CaMg5P4 [P-3m1], point defect Vac_P^{0} (next to 3 Ca and 4 Mg), 40-atom simulation cell
functional: r2SCAN meta-GGA
calculated highest occupied to lowest unoccupied eigenvalue gap: 0.000 eV

TiPdSi [Pnma]
functional: TM
calculated highest occupied to lowest unoccupied eigenvalue gap: 0.000 eV

In8Te3Se4S [P3m1], point defect Bi_Se (site 3 of 4), substitution level 1/12
functional: DD-r²SCANH
calculated highest occupied to lowest unoccupied eigenvalue gap: 0.275 eV
largest on-site spin moment: 0.204 μB

MgCd2ZnSe4 [P-42m], point defect Vac_Zn^{0}, 32-atom simulation cell
functional: DSH
calculated highest occupied to lowest unoccupied eigenvalue gap: 0.000 eV

In6N5As [P31m], point defect As_i^{0}, 36-atom simulation cell
functional: MS-B86bl
calculated highest occupied to lowest unoccupied eigenvalue gap: 0.000 eV

Sn3Si5C2Ge6 [P1], point defect Ga_Sn (next to 1 C), substitution level 1/6
functional: HSE06 hybrid DFT
calculated highest occupied to lowest unoccupied eigenvalue gap: 0.000 eV

In3AlAs4 [P-4m2], point defect In_i^{0}, 32-atom simulation cell
functional: HSE06 hybrid DFT
calculated highest occupied to lowest unoccupied eigenvalue gap: 0.000 eV

InPbClI2, point defect Te_I in a sheet, 25% Te doping
functional: sX-LDA
calculated highest occupied to lowest unoccupied eigenvalue gap: 0.000 eV

Mg6CdZnS8 [P4/mmm]
functional: DFT (PBEsol)
calculated highest occupied to lowest unoccupied eigenvalue gap: 0.134 eV

Cd7ZnSe5Te3 [Pm], point defect As_Se (site 2 of 5), substitution level 1/10
functional: HSE06 hybrid DFT
calculated highest occupied to lowest unoccupied eigenvalue gap: 0.000 eV

HfSTe [P2_1/m]
functional: sX-LDA
calculated highest occupied to lowest unoccupied eigenvalue gap: 0.000 eV

InGa3Al3Sb7 [P1], point defect Vac_Sb^{0} (site 4 of 7), 28-atom simulation cell
functional: HSE06 hybrid DFT
calculated highest occupied to lowest unoccupied eigenvalue gap: 0.000 eV